Simulation summary

At the PBEsol ΔSCF on r2SCAN+rVV10 geometries level, an O atom (in a molecule with no bond to the surface; bonded to C; accepting 2 H bonds from O) of intact adsorbed acetylacetone (enol) on hydroxylated α-Al2O3(0001), with 15.3 bridging OH per nm² (coverage 0.73 per nm²) (remark: less sure, as electrons probably drifted into a level that the hole pulls down) shows an O 1s core-level binding energy (CLBE, from the surface's pre-adsorption vacuum level, aligned to one measured peak) of 536.49 eV and an O 1s binding energy shift relative to the substrate peak of 2.15 eV.
According to PBEsol ΔSCF on r2SCAN+rVV10 geometries, an O atom (in C2H7HfO2S; bonded to C and Hf; one of 2 alike) of the adsorbed product of the step O-Hf(OMe)3* + H2S → O-Hf(OMe)2(SH)* + MeOH (earlier: Hf(OMe)4 monomer binds at O-H and loses OMe as MeOH) on α-cristobalite SiO₂(101) slab with single (Q3) silanols at a coverage of 4.9 nm⁻² (coverage 0.61 per nm²) (remark: its lab check passed, but had no case like this; the product may have lower forms) has an O 1s core-level binding energy (CLBE, from the surface's pre-adsorption vacuum level, aligned to one measured peak) of 537.34 eV and an O 1s binding energy shift relative to the substrate peak of -0.61 eV.
At the HSE06 ΔSCF on r2SCAN+rVV10 geometries level, a surface O atom (bonded to 2 Hf, and to Ti of the adsorbate; 0.1 Å above the adsorbate-free surface's top heavy atom) beside intact adsorbed TiCl4 on bare monoclinic-phase HfO₂ (1̄11) substrate (coverage 0.76 per nm²) (remark: its lab check passed, but had no case like this) shows an O 1s core-level binding energy (CLBE, from the surface's pre-adsorption vacuum level, aligned to one measured peak) of 536.30 eV and an O 1s binding energy shift relative to the substrate peak of 0.81 eV.